Simulation summary

According to DFT-r2SCAN, a Ge dangling bond (backed by two Si and one Ge) with added OH near the interface of SiO2 on relaxed Si0.5Ge0.5(001) (depth in Si$_{0.5}$Ge$_{0.5}$ = 0.9 Å, relative to interface 1) (remark: one site in one model; the site was built around H, so may be tight; a lower structure may be missing; not checked against measurements) has a passivation reaction energy (negative if exothermic) exchanging atoms with O2 molecules and H2 molecules (Fermi level at mid-gap of Si0.5Ge0.5) of -3.33 eV and a passivation reaction energy (negative if exothermic) from H2O, releasing 1/2 H2 (Fermi level at mid-gap of Si0.5Ge0.5) of -0.84 eV.
According to PBEsol on r2SCAN geometries, dissolved Sc in Au (Fm-3m) (remark: the same calculation in r2SCAN missed its lab check on differences between solutes) has an equilibrium activation energy of diffusion by vacancies, from its most stable site of 1.61 eV.
At the r2SCAN+rVV10 level, wurtzite ZnS with 50% Cd on the cation sublattice (fully relaxed, single Zn$_{24}$Cd$_{24}$S$_{48}$ SQS) shows a mean Bader charge of Zn of 0.98 e, a mean Bader charge of Cd of 0.93 e and a mean Bader charge of S of -0.95 e.
At the rev-vdW-DF2 level, AlH(CH$_{3}$)$_{2}$ on Al/Ni-terminated NiAl(110) with preadsorbed Cp (2.4 nm⁻²) (slab cell with a surface area of 1.64 nm²) (remark: the layer rearranges into a higher form than its reference, and a lower one may exist; the search may have missed a lower arrangement of the layer) shows a shortest bond from adsorbate Al to surface Ni of 2.49 Å, a shortest bond from adsorbate Al to surface Al of 2.93 Å, a shortest bond from adsorbate H to surface Ni of 1.57 Å, a longest Al-C bond length within the adsorbate of 2.01 Å and a Al-H bond length within the adsorbate of 1.87 Å.
At the r2SCAN on HSE06 geometries level, a Hg dopant on a Ti site in rutile titania (charge -1, spin 1/2, about Ci symmetry, nucleus: O with 3 Ti at 1.93 to 1.99 Å, 4.59 Å from the atom with the most spin, mean of 4 alike) (remark: this charge is never the stable one; in a test radical the isotropic part was over 25% off the all-electron value) shows an isotropic ¹⁷O hyperfine coupling a of -2.82 MHz and an axial ¹⁷O hyperfine coupling b (A∥ = a + 2b) of -2.65 MHz.
According to harmonic transition-state theory on rev-vdW-DF2, H transfer from adsorbed H$_{2}$O to the surface, leaving adsorbed OH, on Rh(211) already bearing 1.7 MeCp ligands per square nanometer (slab cell with a surface area of 1.78 nm²) (remark: this method missed its lab check on clean surfaces' barriers; the layer rearranges into a lower form than its reference; the layer has a lower arrangement that the search missed; counts from the reactant's rearranged layer) has a log10 of the forward rate constant in s⁻¹ (200 °C) of 7.6, a log10 of the forward rate constant in s⁻¹ (300 °C) of 8.5 and a log10 of the forward rate constant in s⁻¹ (400 °C) of 9.1.
According to optB88-vdW//rev-vdW-DF2, the splitting of adsorbed AlH(CH$_{3}$)$_{2}$ into adsorbed Al(CH$_{3}$)$_{2}$ and one hydrogen adatom on the Al-terminated (001) face of theta-phase CuAl$_{2}$ precovered with iodine at an areal density of 6.8 atoms/nm² (slab cell with a surface area of 1.46 nm²) (remark: this method puts whole depositions too far uphill; the surface itself rearranges; an adsorbed state may be short-lived) has a reaction energy (each species adsorbed separately) of -0.31 eV.
At the PBEsol on HSE06 geometries level, an O vacancy (charge +2; 2.8 Å into the amorphous Hf0.5Zr0.5O2 from the SiO2/Hf0.5Zr0.5O2 interface nearest the channel's lower face; nearest its centre are O at 0.2 Å, Zr at 2.1 Å and Hf at 2.2 Å) in a stack of Hf0.5Zr0.5O2/SiO2 on Si(001) (remark: atoms' shifts narrowly missed their lab check; one small model of the interface; atoms move off their sites; the defect has rebonded away from its first site) shows an initial-state O 1s binding-energy shift caused by the defect (one atom 0.2 Å from the defect's centre) of 1.02 eV, an initial-state Zr 3d binding-energy shift caused by the defect (one atom 2.1 Å from the defect's centre) of 0.11 eV, an initial-state Hf 4f binding-energy shift caused by the defect (one atom 2.2 Å from the defect's centre) of 0.60 eV, an initial-state Zr 3d binding-energy shift caused by the defect (one atom 2.3 Å from the defect's centre) of 0.26 eV, an initial-state Zr 3d binding-energy shift caused by the defect (one atom 2.4 Å from the defect's centre) of 0.24 eV and an initial-state O 1s binding-energy shift caused by the defect (mean over 2 atoms 2.5 Å from the defect's centre) of 0.10 eV.
According to DFT-r2SCAN, a Si dopant on a Ga site paired with a N dopant on an O site in InGaZnO$_{4}$ (indium gallium zinc oxide) (P2/m, no. 10) (cations ordered, O site, first shell of 2 Ga + 2 Zn with mean distance 2.03 Å, m$_{tot}$ = 0 μB at q = +2 and 1 μB at q = +1, metastable (not lowest-energy) state at q = +2) (remark: one charge would lose its carrier to a band) has a mass-weighted displacement ΔQ between the charge states (+2/+1) of 6.01 amu^½ Å and a largest displacement of an atom between the charge states (+2/+1) of 0.62 Å.
According to TASK on r2SCAN+rVV10 geometries, V-doped 2H-MoTe$_{2}$ (P63/mmc) with 4.17% of Mo sites substituted (5.4×10²⁰ cm⁻³) (bulk layered material, ordered neutral dopants, lattice constants fixed at pristine r2SCAN+rVV10 values, SOC neglected) (remark: not checked against measurements; the mass is rough, as the band is strongly mixed) has a band velocity relative to the undoped band's (corrected for the array's band folding, at the Fermi surface) of 0.79.
At the DFT-HSE06 level, a P dopant on a Se site paired with an O dopant on a Se site in 2H-tungsten(IV) selenide (P6$_{3}$/mmc, no. 194) (2H polytype, at the measured lattice, charge 0, C1 symmetry, local vibrational mode: the 2nd highest of 7) shows a harmonic wavenumber of 501 cm-1.
According to DFT-PBEsol, the isolated Mn adatom on Ru(0001) at an A step (square microfacet) (remark: the same calculation in r2SCAN+rVV10 missed its lab check on metal adatoms) has an adsorption energy at the step's foot, from the free atom (negative if bound) of -4.839 eV.
According to B2GP-PLYP-D3(BJ)//ωB97X-D3(BJ), gaseous Cu(Me-amd)2⁺ (triplet, cation of: bis(N,N'-dimethylacetamidinato)copper) (remark: the singlet is spin-contaminated, so the true gap is probably about twice this; a ground state's spin is unsure) has an electronic energy of the singlet relative to the triplet of 0.10 eV.
According to DFT-HSE06, a Si atom (bonded to 1 O at 1.66 Å, 1 S at 2.12 Å and 2 Si at 2.34 to 2.35 Å; bonded to the added S; 1.2 Å into the Si from the interface) at a regular Si-Si bond with added S (charge 0; 0.9 Å into the Si from the interface) in a stack of crystalline Si(001) with a nitrided SiO$_{2}$ overlayer (remark: one small model of the interface) has an intrinsic-atomic-orbital (IAO) charge of Si (ground state) of 0.72 e.
At the r2SCAN+rVV10 with PBEsol's Born charges and ε∞ level, perovskite GdScO3 ((111) film at +2% biaxial strain, space group P21/c, pseudocubic axes a ≤ b ≤ c, single domain at 0 K and fixed strain) (remark: not checked against measurements) shows a lowest principal static permittivity of 21.5, a middle principal static permittivity of 24.8 and a highest principal static permittivity of 29.4.
According to r2SCAN+rVV10, the band of the symmetric C-H stretch of CH3 bonded to Si (3 modes per cell) at the reacting site before the step O-SiMe3* + TiCl4 → O-TiCl3* + SiMe3Cl (earlier: SiMe3(NMe2) binds at O-H and loses NMe2 as HNMe2) on hydroxylated α-Al2O3(0001), with 15.3 bridging OH per nm² (1.4 nm² cell) has a mean length of the stretching bonds of 1.095 Å and a Cartesian force constant between the bond's two atoms (along the bond) of 29.8 eV/Å².
At the RPBE on r2SCAN geometries level, the recoil ejection of Ag from the surface of adsorbate-free Ag(100) (outermost Ag pushed directly away from the surface along its normal, 8 Ag-Ag bonds holding it, 1.33 nm² cell at 0 K) (remark: the same calculation in r2SCAN missed its lab check on differences between elements' cohesive energies) shows a frozen-atom removal energy (to take neutral Ag far away with every atom frozen) of 2.27 eV.
According to harmonic transition-state theory on r2SCAN+rVV10//rev-vdW-DF2, the reaction Ir(C2H4)2(Cp)* → Ir(C2H4)(Cp)* + C2H4* on Ir(111) precovered with 1.2 (Cp) per nm² (slab cell with a surface area of 1.61 nm²) (remark: the same calculation in rev-vdW-DF2 missed its lab check on clean surfaces' barriers; no saddle was found on the path; may be too fast, as any rise to the separated fragments isn't counted) has a log10 of the forward rate constant in s⁻¹ (200 °C) of -0.2, a log10 of the forward rate constant in s⁻¹ (300 °C) of 2.7, a log10 of the forward rate constant in s⁻¹ (400 °C) of 4.8 and a log10 of the reaction probability per collision from the gas (300 °C, if the layer doesn't block it) of -5.8.
At the r2SCAN ΔSCF on r2SCAN+rVV10 geometries level, a surface Co atom (bonded to 9 Co, and to Hf of the adsorbate; 0.2 Å below the adsorbate-free surface's top heavy atom) beside intact adsorbed HfI4 on bare Co(0001) (coverage 1.19 per nm²) (remark: its lab check passed, but had no case like this; its calibration, in a metal, may not carry over; about the mean of a spin-split line) shows a core-level Co 2p3/2 binding energy (from the Fermi level, calibrated to one measured line) of 778.53 eV.
According to PBE0-D3(BJ)/SMD//B3LYP-D4, the aqueous cleavage of the Si-O bond of Si(OH)F2-OH by water (3 further explicit waters, in pure water, associative path) (remark: this method missed its lab check; the vibrations don't confirm a saddle) has a Gibbs energy of the first transition state relative to the separated reactants (Si-O forms, 25 °C) of 30.0 kJ/mol and a Gibbs energy of the fourth transition state relative to the separated reactants (Si-O breaks, 25 °C) of 29.7 kJ/mol.
According to r2SCAN molecular dynamics, one impact of a neutral 25 eV Ar atom on hydroxylated monoclinic HfO2(-111), with 2.3 terminal OH and 2.3 bridging OH per nm², after adding 6.1 HF per nm² (normally incident, aim offset 0.1 Å from the highest Hf atom, line passing H (0.9 Å above the top) at 1.56 Å and H (0.8 Å above the top) at 1.62 Å, slab 0 K, depth origin at the host's highest atom, increasing downward, negative above) (remark: the total energy wasn't well conserved; one trajectory, not a mean) has a gain in potential energy (at 1.2 fs) of -0.02 eV, a gain in potential energy (at 7.1 fs) of 0.12 eV, a gain in potential energy (at 13 fs) of 1.08 eV, a gain in potential energy (at 19 fs) of 5.60 eV, a gain in potential energy (at 22.9 fs) of 9.25 eV and a gain in potential energy (at 28.7 fs) of 13.01 eV.
According to DFT-r2SCAN, the (11-20) surface of MoP (P-6m2) (WC-type structure, 16.2 Å slab, cut between atomic planes 1.62 Å apart, with Mo and P outermost on both sides, reconstructed in a cell of 3.18 × 11.21 Å, on one of the slab's two faces, for the outermost P atom) (remark: r2SCAN probably overstates the clean faces' magnetism; may depend on the slab's thickness) has a Bader charge of -0.69 e, a shortest P-Mo distance (the lower of its 2 distinct values) of 2.423 Å and a shortest P-Mo distance (the higher of its 2 distinct values) of 2.427 Å.
At the ωB97X-D3(BJ) level, the gas-phase insertion Nb(CH3)3Cl2 + SiCl2 → Nb(SiCl2CH3)(CH3)2Cl2 shows a reaction entropy at 298 K and 1 bar of -166.1 J/(mol K) and a zero-point contribution to the reaction enthalpy of 8.8 kJ/mol.
According to DFT-HSE06, monoclinic (P21/c) ZrO2 with C on 3.12% of the anion sites and compensating vacancies on 3.12% of the O sites (stress-free, Zr32C2O60 cell) (remark: not checked against measurements) has a mean optical permittivity of 4.73.
At the DFT-r2SCAN level, a Cl dopant on an O site in cubic yttrium(III) oxide (N↑ − N↓ equivalent to 1 μB at q = 0 and 2 μB at q = -1) (remark: such energies were too low in their lab check) shows a vertical photoionization energy (electron release from charge -1) of 1.47 eV.
According to RPBE//rev-vdW-DF2, the reaction Al(CH3)2Cl* → Al(CH3)2* + Cl* on Al/Ir-terminated IrAl(110) precovered with 9.8 F per nm² (1.02 nm² cell) (remark: the surface itself rearranges; the layer rearranges into a higher form than its reference, and a lower one may exist; an adsorbed state may be short-lived; it may split as it lands; the layer has a lower arrangement that the search missed; the saddle has no imaginary mode on a rigid slab; the search may have missed a lower arrangement of the layer; may include a further rebuilding of the surface) has an activation barrier from the adsorbed reactant of 0.06 eV.
At the r2SCAN+rVV10 level, P42/nmc Hf$_{0.5}$Zr$_{0.5}$O$_{2}$ containing 6.25 cation% La, 6.25 cation% Gd and compensating vacancies on 3.12% of O sites (fully relaxed, single Hf$_{14}$Zr$_{14}$La$_{2}$Gd$_{2}$O$_{62}$ SQS) (remark: the tetragonal cell is distorted, and is tetragonal only on average) shows a mean Born effective charge of La of 4.23 e, a mean Born effective charge of Hf of 5.23 e, a mean Born effective charge of Zr of 5.38 e, a mean Born effective charge of Gd of 4.07 e and a mean Born effective charge of O of -2.66 e.
At the LAK + Landauer transport level, the S-doped Σ11(113)[1$\bar{1}$0] symmetric tilt grain boundary in bcc Mo (at interstitial sites, 1.01 atoms nm⁻² of solute) (remark: the same calculation in r2SCAN missed its lab check on pure metals' clean boundaries; may not be converged) shows a specific resistance added to the clean boundary's of -0.011 fΩ m², a specific resistance of 0.899 fΩ m², a mean electron reflection probability of 51.4 % and a Landauer conductance per area of 0.5717 ×10¹⁵ S/m².
At the TASK level, a regular O atom (as a self-trapping site) near the interface of amorphous Al2O3 on amorphous InGaZn4O7 (at a depth of 2.5 Å in amorphous InGaZn$_{4}$O$_{7}$ from interface 2, 3-fold coordinated by In) (remark: one site in one model; shallow levels aren't counted) shows a stable charge across the gap of amorphous InGaZn4O7 of 0.00 e.
According to r2SCAN on HSE06 geometries, N on O's site next to interstitial Li in beta-Ga2O3 (C2/m) (charge +1, spin 1/2, on the O site with 3 Ga at a mean 1.87 Å, about C1 symmetry, nucleus: Ga with 3 O at 1.83 to 1.86 Å and 1 N at 1.89 Å, 1.89 Å from the atom with the most spin) has a quadrupole coupling eQVzz/h of ⁶⁹Ga of 17.9 MHz and a net spin on the atom (in its Voronoi cell) of -0.003 electrons.
According to PBEsol ΔSCF on r2SCAN+rVV10 geometries, a surface O atom (bonded to Si, and to Hf of the adsorbate; 0.4 Å below the adsorbate-free surface's top heavy atom) beside the adsorbed product of the step O-Hf(NEtMe)3* + HCOOH → O-Hf(NEtMe)2(O2CH)* + HNEtMe (earlier: Hf(NEtMe)4 binds at O-H and loses NEtMe as HNEtMe) on α-cristobalite SiO$_{2}$(101) surface with 4.9 single silanol groups per nm² (θ = 0.61 nm⁻²) (remark: its lab check passed, but had no case like this; the product may have lower forms) has a core-level O 1s binding energy (from the vacuum level of the adsorbate-free surface, calibrated to one measured line) of 536.81 eV and a core-level O 1s binding-energy shift (relative to the substrate's own line) of -1.13 eV.
According to PBEsol + non-self-consistent spin-orbit coupling on rescaled r2SCAN geometries, a free-standing 2.29 nm thick (110) film of OsSi (Pm-3m) (11 atomic layers, 300 K, current along [1-10]) (remark: not checked against measurements) has a ballistic conductance per width (Fermi level shifted by -0.2 eV) of 14.4 G₀/nm, a ballistic conductance per width (Fermi level shifted by -0.1 eV) of 12.1 G₀/nm, a ballistic conductance per width (Fermi level shifted by +0.1 eV) of 8.80 G₀/nm and a ballistic conductance per width (Fermi level shifted by +0.2 eV) of 8.33 G₀/nm.